Computed values

## gas-phase dissociative electron attachment e⁻ + IrCp → Ir⁻ + Cp
CCSD(T)//ωB97X-D3(BJ) results
remark: not checked against measurements
thermochemical threshold energy at 0 K: 1.37 eV